DFT results

We ran r2SCAN+rVV10 on the reaction Si-O + HF → Si-F + H-O of one molecule with one Si-O bond in P-doped amorphous SiO2 (PSG) with eight Si atoms for every P atom (simulation cell Si$_{32}$P$_4$O$_{74}$) (product state for one 1.62 Å Si–O bond chosen for a low-energy transition state, attacked Si bonded to 4 O, leaving O bonded to 2 Si with a bond angle of 132°) (remark: the glass is a bond-switching model) and found that its Bader atomic charge Q of the attacked silicon centre is 3.28 e, its net Bader charge on the departing O is -1.45 e, its Bader charge on the F atom of the molecule is -0.85 e and its QTAIM charge of the transferred H atom is 0.66 e. We ran ωB97M(2)//PBE0-D3(BJ) on the gas-phase reaction Ge2H6 + H2O → GeH2(GeH3)(OH) + H2 (remark: not checked against measurements) and found that its reaction enthalpy ΔH$_r$ at T = 298 K is -0.6 kJ mol⁻¹. When an ordered monolayer of the alkyne C8H6 (R-C≡CH → RCC* + ½ H2, R = phenyl) on (111) face of bare copper (4.55 molecules per square nanometre, with 2 in the computational cell) is calculated with rev-vdW-DF2 (remark: this kind of calculation missed its lab check; such changes were mostly too negative), the work function change upon coating is -1.80 eV. When the reaction SiH3OC(CH3)(CHC(CH3)(O))* → acac* + SiH3* on Ru/Si-terminated CsCl-type RuSi(110) (acac: acetylacetonate) is calculated with rev-vdW-DF2 (remark: it probably has a faster way to split), the d(O–Si) at the transition state for the bond being cleaved is 2.58 Å, the magnitude of the imaginary frequency at the transition state in the rigid-slab approximation is 71 cm^-1, the transition-state net Bader charge of the adsorbate is -1.24 e and the ZPE(TS) − ZPE(reactant state) is -0.06 eV. When the reaction O-H* + RuO4 → O-RuO3(OH)* on amorphous HfO2 with 6.7 OH per nm² (1.19 nm² cell) is calculated with HSE06-D3(BJ)//r2SCAN+rVV10 (remark: r2SCAN+rVV10 missed its lab check on barriers; a structure isn't fully relaxed; one patch of a glass that a learned potential made), the activation barrier relative to the adsorbed state is 1.54 eV. When the reaction Si-O + HCl → Si-Cl + H-O of one molecule with one Si-O bond in non-crystalline silicon oxycarbide containing 9 atom % C but no H (simulation cell Si$_{42}$C$_{10}$O$_{64}$) (single site chosen for a low-energy transition state: bond length 1.7 Å, Si under attack with 3 O and 1 C neighbors, departing O with 2 Si neighbors and a bond angle of 125°) is calculated with transition-state theory on r2SCAN+rVV10 (remark: not checked against measurements; the glass is a bond-switching model; no tunnelling or back reaction), the log10 of the attempt frequency in s⁻¹ at 25 °C, including the zero-point energy factor is 11.6, the log10 of the reaction rate constant k in s⁻¹ at 400 °C, starting from the molecular precursor state beside the bond is 5.5, the base-10 logarithm of the per-bond reaction rate in s⁻¹ under equilibrium with the gas phase (p = 1 bar, T = 400 °C) is 2.6, the log10 of the attempt frequency in s⁻¹ at 400 °C, including the zero-point energy factor is 11.4, the log10 of the reaction rate constant k in s⁻¹ at 900 °C, starting from the molecular precursor state beside the bond is 7.9 and the base-10 logarithm of the per-bond reaction rate in s⁻¹ under equilibrium with the gas phase (p = 1 bar, T = 900 °C) is 3.8. We ran DFT (r2SCAN) on interstitial H in amorphous In-Zn-O with an In/Zn atomic ratio of 2/1 (charge: -1, H–In bond: 1.76 Å, H–Zn bond: 2.10 Å, nearest O to H: 2.53 Å) (remark: a learned potential made the glass; this method's wavenumbers just missed their lab check) and found that its highest hydrogen mode frequency, harmonic is 1694 cm^-1 and its Bader charge on H is -0.41 e. When a Zn atom (neighbours O at 1.92, 1.97 and 1.98 Å; nearest metal Zn at 2.82 Å; 2.09 Å from the defect) at an O vacancy (charge +1; the missing O was bonded to 1 In, 1 Ga and 2 Zn; nearest metals Ga at 1.6 Å, Zn at 2.1 Å, In at 2.3 Å, Zn at 2.7 Å and Ga at 3.4 Å) in a-InGaZnO$_4$ model prepared by cooling at 270 K/ps is calculated with LAK on r2SCAN geometries (remark: a learned potential made the glass; the structure isn't a minimum in HSE06; this form is never the stable one in HSE06), the s-projected atomic spin population (PAW sphere) is 0.021 electrons, the p-electron spin moment of the atom within its PAW sphere is 0.034 electrons and the d-projected spin population within the atomic PAW sphere is 0.011 electrons.